Computed values

formula	symmetry	system	theory	remark	result
Ba2RuRhGe2	P-4m2	-	AM05+SOC	-	density of states within about 0.2 eV of the Fermi energy 0.593 states/eV per atom
MoNi3	P63/mmc	-	AM05	-	density of states within about 0.2 eV of the Fermi energy 1.047 states/eV per atom
ReRh3	P63/mmc	-	LDA	-	density of states within about 0.2 eV of the Fermi energy 1.121 states/eV per atom
LaPt3Al2	P6/mmm	+2.25% shear strain between [0001] and [11-20]	PBEsol	-	density of states within about 0.2 eV of the Fermi energy 0.325 states/eV per atom; ΔE vs. the undeformed cell 1.978 meV/atom; shearing stress 1.583 GPa
VB2 (vanadium diboride)	R-3m	on the lattice of WB2	LDA	-	density of states within about 0.2 eV of the Fermi energy 0.539 states/eV per atom; Fermi-surface average of vF 4.007 10⁵ m/s
CuIn2SnBi	P3m1	on the lattice of AuIn2SnBi	rVV10	-	density of states within about 0.2 eV of the Fermi energy 0.559 states/eV per atom
VMo2CrO6	R3	-	vdW-DF-cx	-	density of states within about 0.2 eV of the Fermi energy 0.467 states/eV per atom
Sc2Al3Ge	R-3m	-	r2SCAN+SOC	-	density of states within about 0.2 eV of the Fermi energy 0.334 states/eV per atom
Ni3Sn4	C2/m	-	WC	-	density of states within about 0.2 eV of the Fermi energy 0.426 states/eV per atom
HfNb5	Cmmm	at 7.5 GPa	vdW-DF-cx	-	density of states within about 0.2 eV of the Fermi energy 1.415 states/eV per atom
BaMgAg2Si	I-4m2	on the lattice of BaMgAg2Al	HISS	-	density of states within about 0.2 eV of the Fermi energy 0.349 states/eV per atom
HfRuCuSi2	I-4m2	+0.75% biaxial strain in the (001) plane	TM	-	density of states within about 0.2 eV of the Fermi energy 0.654 states/eV per atom; ΔE vs. the undeformed cell 1.070 meV/atom; half-trace of the in-plane stress tensor (compression negative) 1.761 GPa
Mg2CoSn	P63/mmc	+1% uniaxial strain along [11-20]	r2SCAN	-	density of states within about 0.2 eV of the Fermi energy 0.563 states/eV per atom; ΔE vs. the undeformed cell 0.819 meV/atom; uniaxial tensile stress (negative in compression) 1.270 GPa
Y2ZnIn	Fm-3m	+1.5% biaxial strain in the (110) plane, other dimensions held	HSE06	-	density of states within about 0.2 eV of the Fermi energy 0.532 states/eV per atom; Fermi-surface average of vF 4.654 10⁵ m/s; ΔE vs. the undeformed cell 5.072 meV/atom; half-trace of the in-plane stress tensor (compression negative) 2.126 GPa
Ti2CrFe	Fm-3m	-	r2SCAN+SOC	doubtful	density of states within about 0.2 eV of the Fermi energy 0.854 states/eV per atom; largest local magnetic moment (spin contribution) 2.303 μB; largest single-atom μ_orb (magnitude) 0.021 μB
HfNbP2	R3m	-	optPBE-vdW	-	density of states within about 0.2 eV of the Fermi energy 0.591 states/eV per atom; Fermi-surface average of vF 3.964 10⁵ m/s